DFT results

Calculations on the reaction Ti-O + NH3 → Ti-NH2 + H-O of one molecule with one Ti-O bond in glassy TiSi2O6 (one typical bond, r = 1.93 Å, θ(Ti–O–Ti) = 92°/128° to it, nearest neighbors of attacked Ti: 5 O, of leaving O: 3 Ti) with rev-vdW-DF2 on r2SCAN+rVV10 geometries (remark: barely checked against measurements; a learned potential made the glass; other bonds change too; probably about 0.2 eV too low, to judge by coupled cluster on molecules; the search is unsure in glasses with a metal; includes the molecule's move from another atom, where it may react more easily) yield an activation energy relative to the molecule's lowest-energy state next to the bond of 2.14 eV.
Calculations on the reaction CH3F* → CH3* + F* on Hf/N-terminated HfN(100) with rev-vdW-DF2 (remark: not checked against measurements) yield a reaction energy with each species adsorbed separately of -3.09 eV.
Calculations on H bound to the Ni vacancy in NiSi2 (Fm-3m) with PBEsol on rescaled r2SCAN geometries (remark: not checked against measurements) yield a log10 of the vacancy concentration per host atom required to trap 50% of the H at 100 °C of -7.9, a log10 of the vacancy concentration per host atom required to trap 50% of the H at 400 °C of -5.0 and a log10 of the vacancy concentration per host atom required to trap 50% of the H at 800 °C of -3.4.
Calculations on a C atom (in C12H30N4W; bonded to N and 3 C; C-N 1.51 Å, C-C 1.53 to 1.54 Å) of reacted W(NtBu)2(NMe2)2 (turned into C12H31N4OW (with OH from the slab, on Hf and O)) on hydroxylated monoclinic HfO2(-111) surface (2.3 terminal OH/nm², 2.3 bridging OH/nm²) (θ = 0.57 nm⁻²) with r2SCAN ΔSCF on r2SCAN+rVV10 geometries (remark: its lab check passed, but had no case like this; other products may be lower) yield a C 1s core ionization energy (relative to the vacuum level of the surface with no adsorbate, calibrated using one experimental peak) of 290.56 eV.
Calculations on Co diffusing by the vacancy mechanism in HfC (Fm-3m) (on the Hf sublattice, in a pair with one Hf vacancy) with PBEsol on r2SCAN geometries (remark: the same calculation in r2SCAN missed its lab check; a lower path may be missing) yield a Q at fixed vacancy concentration of 2.28 eV.
With HSE06-D3//r2SCAN+rVV10, we obtain for RuO4 adsorbed on Si0.5Ge0.5(100), with OH on each dimer's Si and H on its Ge, on alternate sides of the row (coverage 0.82 per nm², intact) (remark: not checked against measurements; one random arrangement of the alloy; at best metastable, as a reacted form is lower in r2SCAN+rVV10; a bond of the surface opens) a binding energy to the surface (negative if bound) of -3.06 eV.
Calculations on the vacancy–Sc complex (VO–ScZr) in monoclinic ZrO2 (charge 0, spin 1/2, on the O site with 3 Zr at a mean 2.09 Å, about C1 symmetry, nucleus: Zr with 7 O at 2.06 to 2.27 Å, 3.4 Å from the atom with the most spin) with DD-PBE0 on HSE06 geometries (remark: not checked against measurements) yield a CQ(⁹¹Zr) of -27.1 MHz.
Calculations on the Zn–Zn complex (ZnGa–ZnGa) in β-Ga2O3 (energetically preferred configuration in each charge state) with DFT-r2SCAN (remark: the supercell may bias an open shell's anisotropy; not checked against measurements) yield a linear strain dependence of the formation energy under in-plane biaxial tension on (001), defect charge -1, Fermi level pinned at the valence band edge of -106 meV/% and a strain derivative of the defect formation energy under uniaxial tension along [100], charge state -1, Fermi level at the VBM of -51 meV/%.
With DFT-HSE06, we obtain for the oxygen vacancy with an added nitrogen atom near the interface of orthorhombic HfO2(100) deposited on amorphous SiO2 (depth into orthorhombic HfO2 from interface 1: 0.3 Å) (remark: one site in one model) a net spin moment, q = -1 of 0.00 Bohr magnetons, a shortest bond length of the N atom, to Si, charge state -1 of 1.624 Å and a net atomic charge on the N atom from IAO population analysis, charge state -1 of -1.02 e.
With HISS, we obtain for O_i point defect near the interface of a-Al2O3 on a-InGaZnO4 (5.0 Å from interface 2 in a-Al2O3, bonded to 1 O for q = +2 and to 3 Al for q = -2) (remark: one site in one model; a metastable level in HSE06; its depth differs with its charge; the same calculation in HSE06 missed its lab check) an Et − Ev (+1/0), a-InGaZnO4 of 1.29 eV.
With LAK on r2SCAN geometries, we obtain for an O atom (bonded to 3 Ga at 1.83 to 1.92 Å) in gallium zinc oxide (amorphous, 1 Ga per 1 Zn) (quenched sample no. 8, free of defects) (remark: such values missed their lab check; a learned potential made the glass) a ¹⁷O QCC (C_Q) of 4.82 MHz.
With HISS, we obtain for H_i in a-In-W-O (In:W = 14:1) (avg. over sites) (remark: a learned potential made the glass; not checked against measurements) a minimum activation energy for a single proton jump to another O, charge state +1 of 0.62 eV.
With LAK on r2SCAN geometries, we obtain for an O atom (bonded to 4 Zn at 1.90 to 2.32 Å) in gallium zinc oxide (amorphous, 1 Ga per 5 Zn) (quenched sample no. 3, free of defects) (remark: such values missed their lab check; a learned potential made the glass) a ¹⁷O QCC (C_Q) of 2.60 MHz.
With RPBE+D4, we obtain for H at the coherent interface of Cu(111) with two sheets of h-BN (one solute atom per 0.66 nm², matched at 1:1 surface cells, rotated by 0°, BN strained by 0.7% and 0.7%) (remark: not checked against measurements; an idealized interface, with no sites tried inside the BN) a segregation energy at the most stable site, relative to an interstitial site in bulk Cu (negative = favorable segregation) of -0.51 eV.
With HSEsol, we obtain for the Al–Al complex (AlSi–AlSi) in α-quartz SiO2 (energetically preferred configuration in each charge state) (remark: not checked against measurements) a trace of the relaxation volume tensor for q = -1, EF at the VBM of 19.8 Å³ and a relaxation volume for q = -1, EF at the CBM of 3.2 Å³.
Calculations on polar orthorhombic (Pca21) Hf0.5Zr0.5O2 with Sc on 12.5% of the cation sites and compensating vacancies on 3.12% of the O sites ((111) film at -2% biaxial strain, one quasi-random Hf14Zr14Sc4O62 cell, uniform polarization reversal through the tetragonal structure) with r2SCAN+rVV10 (remark: the polar phase is strongly distorted) yield an average anion displacement during polarization switching, measured against the cations of 0.441 Å and a mean effective charge of an anion over its switching displacement of -1.97 e.
Calculations on Co diffusing by the vacancy mechanism in IrSi (Pnma) (Ir-site species + V_Ir pair, cell setting with b < a < c) with DFT-r2SCAN (remark: this method missed its lab check) yield a Q at fixed vacancy concentration of 2.88 eV.
Calculations on an O vacancy near the interface of amorphous SiO2 on single-layer MoS2 (8.0 Å into the amorphous SiO2 from interface 1, total charge 0, reaction: Si-Si + a free H atom → Si• + H-Si, or a bridge of H) with HISS (remark: one path at one site in one model; may include a change elsewhere in the stack; not checked against measurements) yield a reactant-state energy relative to the neutral site and a H atom in vacuum of 0.14 eV, an energy of the transition state relative to the neutral site alone and a free H atom of 0.20 eV and a final-state energy vs. neutral site plus a gas-phase H atom of -1.61 eV.
Calculations on an N atom (bonded to 2 C and Zr, and to Si of the surface; one of 2 alike) of intact adsorbed Zr(NEtMe)4 on unpassivated silicon (100) in the p(2×2) tilted-dimer structure (θ = 0.42 nm⁻²) with PBEsol ΔSCF on r2SCAN+rVV10 geometries (remark: its lab check passed, but had no case like this; partly dissociated, with a bond stretched by over 18%) yield a N 1s core ionization energy (relative to the vacuum level of the surface with no adsorbate, calibrated using one experimental peak) of 404.19 eV.
With LC-ωPBE-D3(BJ)/SMD//B3LYP-D4, we obtain for Zr-O bond breaking by HF(aq) plus H3O⁺(aq) in ZrO2 modeled as a ZrF3-OZr(OH)3 cluster (pathway with the new ligand coordinating to the metal first, 3 additional explicit waters, preformed etchant complex at 1 mol/L) (remark: this method missed its lab check; the change with temperature is unreliable; the metal has fewer neighbors than in many solids, so may react far more easily than its film; the metal may hold too few waters; ωB97M-V's barriers on metals are below measured ones; forms with a further bridge, which can be much lower, were left out) a log10 of the Eyring rate constant per bond (s⁻¹) at 80 °C and 1 M preassociated etchant of 6.4.
With DFT-r2SCAN, we obtain for interstitial B at the coincidence interface of NiAl(110) with N-terminated wurtzite AlN(000-1) (one solute atom per 0.93 nm², matched at 8:11 surface cells, rotated by 12.4°, AlN strained by 3.7% and -2.7%) (remark: not checked against measurements; an idealized interface, with no sites tried inside the AlN) an E_seg at the most stable site, relative to a bulk NiAl interstitial site (negative = bound) of -2.92 eV.
Calculations on a Ga atom (bonded to 4 O; 2.77 Å from the defect) at an O vacancy holding two H (charge +2; as one H on metal and a hydroxyl; the missing O was bonded to 2 Ga and 1 Zn; nearest metals Ga at 1.6 Å, Zn at 2.7 Å, Ga at 2.8 Å, Ga at 2.8 Å and Ga at 3.1 Å) in amorphous In-Ga-Zn oxide (In:Ga:Zn = 1:2:1) with LAK on r2SCAN geometries (remark: such values missed their lab check; a learned potential made the glass) yield a ⁷¹Ga quadrupolar coupling constant C_Q of 28.1 MHz.
With optB86b-vdW on r2SCAN geometries, we obtain for solute Re atoms in OsAl (Pm-3m) (element-rich limits at μi = μi(pure element) or where a vacancy formation energy reaches zero, other compounds neglected) (remark: the same calculation in r2SCAN missed its lab check; this route is in doubt) an equilibrium Ea for Os-vacancy-assisted diffusion from the ground-state site, Os-rich of 4.52 eV and an activation energy for Os-vacancy-mediated diffusion at equilibrium under Al-rich conditions, referenced to the most stable site of 3.34 eV.
Calculations on an N atom (bonded to 2 C and Ta, and to Ta of the surface; N-C 1.47 Å, N-Ta 2.27 Å, N-surface Ta 2.33 Å) of intact adsorbed Ta(NMe2)5 on bare cubic TaN(100), distorted (coverage 0.65 per nm²) with RPBE ΔSCF on r2SCAN+rVV10 geometries (remark: its lab check passed, but had no case like this; the thin slab distorts; the surface is metastable, as it has a lower form; partly dissociated, with a bond stretched by over 18%; the slab is probably too thin, so it may be 0.4 eV off) yield a N 1s binding energy (referenced to the Fermi level, calibrated to one measured line) of 399.22 eV and a nitrogen 1s core-electron binding energy shift (ΔCEBE) from the same level in the substrate of 0.77 eV.